{"compound": "scheelite-type CaMoO4", "system": "In_Ca defect, 1 in 4", "method": "r²SCAN", "length of lattice vector a [Å]": 5.186, "c lattice constant [Å]": 11.29, "average distance from the impurity site to the 8 nearest atoms [Å]": 2.379, "per-atom volume change ΔV/V0 [%]": -2.354}
{"compound": "NaVO2F2", "space_group": "P21, No. 4", "system": "Pb_Na defect, 1 in 4", "method": "r²SCAN", "length of lattice vector a [Å]": 6.419, "cell length b [Å]": 3.544, "c lattice constant [Å]": 7.218, "average distance from the impurity site to the 6 nearest atoms [Å]": 2.460, "per-atom volume change ΔV/V0 [%]": 3.393}
{"compound": "MnFe2CoNi8", "space_group": "P4/mmm", "method": "r²SCAN", "length of lattice vector a [Å]": 3.521, "c lattice constant [Å]": 10.62}
{"compound": "ScV4Ru5", "space_group": "P4/mmm, No. 123", "method": "r²SCAN", "length of lattice vector a [Å]": 3.014, "c lattice constant [Å]": 15.30, "mass per unit volume [g/cm³]": 9.013, "nearest-neighbor distance averaged over all atoms [Å]": 2.579, "shortest nearest-neighbor distance [Å]": 2.544}
{"compound": "NiAg4Al5", "space_group": "Pm", "system": "In substituting for Al (site 1 of 5), 1 in 20", "method": "r²SCAN", "length of lattice vector a [Å]": 2.927, "cell length b [Å]": 4.243, "c lattice constant [Å]": 12.75, "average distance from the impurity site to the 12 nearest atoms [Å]": 2.918, "per-atom volume change ΔV/V0 [%]": 1.341}
{"compound": "BaYCuSe3", "space_group": "Cmcm", "method": "r²SCAN", "length of lattice vector a [Å]": 4.168, "cell length b [Å]": 14.02, "c lattice constant [Å]": 10.65}
{"compound": "Cs3H2F", "space_group": "I4/mmm", "system": "O substituting for F, 1 in 5", "method": "r²SCAN", "length of lattice vector a [Å]": 4.418, "c lattice constant [Å]": 18.54, "average distance from the impurity site to the 6 nearest atoms [Å]": 3.103, "per-atom volume change ΔV/V0 [%]": 0.259}
{"compound": "SrAuBiSe3", "space_group": "P21/m", "method": "GGA-PBEsol", "length of lattice vector a [Å]": 8.218, "cell length b [Å]": 4.064, "c lattice constant [Å]": 9.794}
{"compound": "2H-WTe2", "system": "Ge_Te defect, 1 in 16", "method": "r2SCAN+rVV10", "length of lattice vector a [Å]": 3.553, "c lattice constant [Å]": 14.08, "average distance from the impurity site to the 3 nearest atoms [Å]": 2.492, "per-atom volume change ΔV/V0 [%]": -0.128}
{"compound": "Y2Co17", "space_group": "R-3m, No. 166", "system": "Ru_Co defect (14-fold site), 1 in 34", "method": "r²SCAN", "length of lattice vector a [Å]": 8.285, "c lattice constant [Å]": 12.14, "average distance from the impurity site to the 14 nearest atoms [Å]": 2.652, "per-atom volume change ΔV/V0 [%]": 0.795}
{"compound": "Cs2GeBr6", "space_group": "Fm-3m, No. 225", "method": "HSE", "length of lattice vector a [Å]": 10.99, "mass per unit volume [g/cm³]": 4.090, "nearest-neighbor distance averaged over all atoms [Å]": 2.802, "shortest nearest-neighbor distance [Å]": 2.490}
{"compound": "paramontroseite VO2", "system": "Mn_V defect, 12.5% Mn", "method": "r²SCAN", "length of lattice vector a [Å]": 9.234, "cell length b [Å]": 2.850, "c lattice constant [Å]": 4.801, "average distance from the impurity site to the 6 nearest atoms [Å]": 1.935, "per-atom volume change ΔV/V0 [%]": -0.175}